Simulation summary

KMgHF2 (P4/mmm) / r2SCAN+rVV10 / bulk modulus 63 GPa
ZnO (P6_3mc) / HSE06 / lattice thermal conductivity along a at 300 K by the Boltzmann equation in HSE06 42.86 W/(m K) / lattice thermal conductivity along b at 300 K by the Boltzmann equation in HSE06 42.86 W/(m K) / lattice thermal conductivity along c at 300 K by the Boltzmann equation in HSE06 42.00 W/(m K) / free path beyond which half of the heat is carried at 300 K by the Boltzmann equation in HSE06 142.4 nm / mean lattice thermal conductivity with one isotope of each element at 300 K by the Boltzmann equation in HSE06 46.78 W/(m K) / share of the heat-carrying phonons' scattering that is by four-phonon collisions at 300 K by the Boltzmann equation in HSE06 9.7 %; vs experiment: ZnO (wurtzite, P63mc): thermal conductivity = 60 W/(m K) (in the basal plane), thermal conductivity = 69 W/(m K) (along c)